Computed values

Compound & Symmetry & System & Method & Remark & Result \\
\hline
CdPbSe2 & R3m & - & GLLB-SC & - & hole eff. mass (directional harmonic avg.) 0.644 mₑ \\
cotunnite (PbCl2) & Pnma & +1.5% biaxial strain in the (010) plane & DFT-PBE & doubtful & hole eff. mass (directional harmonic avg.) 2.939 mₑ \\
CdO2Pb & P4mm & - & rev-vdW-DF2 & doubtful & hole eff. mass (directional harmonic avg.) 0.689 mₑ \\
MoS2Se2W & Cm & uniaxial [001] strain of +2.4% & PBE+D3(BJ) & - & hole eff. mass (directional harmonic avg.) 0.706 mₑ; strain energy 6.123 meV/atom; stress along the uniaxial loading direction (positive for tension) 4.485 GPa \\
GeO8Ti2Zr & P2 & uniaxial [010] strain of -1.5% & DFT-PBEsol & doubtful & hole eff. mass (directional harmonic avg.) 4.088 mₑ \\
HgBiO2 & C2/m & - & PBE+D3 & doubtful & hole eff. mass (directional harmonic avg.) 2.408 mₑ \\
Ge2Pt3SiTi3 & C222_1 & - & DFT-r2SCAN & - & hole eff. mass (directional harmonic avg.) 0.637 mₑ \\
HfO8Ti3 & Pm & biaxially strained by -1% in the (001) plane & GFN1-xTB (tight binding) & doubtful: it relaxed to a cell whose proportions differ from the given one's by over 8% & hole eff. mass (directional harmonic avg.) 1.591 mₑ; strain energy 0.522 meV/atom; mean in-plane stress (negative in compression) -0.485 GPa \\
Ga2Al3Sb5 & Cm & -4.5% biaxial strain in the (001) plane, other dimensions held & DFT-PBE & - & hole eff. mass (directional harmonic avg.) 0.146 mₑ; strain energy 48.80 meV/atom; mean in-plane stress (negative in compression) -6.296 GPa \\
BiI3-type Cl3Fe & - & - & DFT (LDA) & doubtful & hole eff. mass (directional harmonic avg.) 4.476 mₑ \\
HfS8Sn3 & R-3m & biaxially strained by +0.5% in the (0001) plane & DFT-r2SCAN & - & hole eff. mass (directional harmonic avg.) 0.948 mₑ \\
Ba3Pb2O7 & I4/mmm & - & DFT-PBEsol & doubtful & hole eff. mass (directional harmonic avg.) 2.163 mₑ \\
Cd2Mg2Se3Te & Cm & - & DFT-PBE & doubtful & hole eff. mass (directional harmonic avg.) 0.351 mₑ \\
InGaAlN3 & P3m1 & - & DFT (LDA) & - & hole eff. mass (directional harmonic avg.) 0.700 mₑ \\
C4Si3Ti & P3m1 & - & DFT-r2SCAN & - & hole eff. mass (directional harmonic avg.) 0.644 mₑ \\
AuCs2CuO2 & C2/m & - & DFT-PBEsol & - & hole eff. mass (directional harmonic avg.) 0.542 mₑ; arithmetic mean of the Voigt and Reuss shear moduli 6.15 GPa; polycrystalline Young's modulus (Hill) 16.72 GPa; Voigt-Reuss-Hill Poisson ratio ν_VRH 0.358; longitudinal sound velocity vl (polycrystalline) 2.223 km/s \\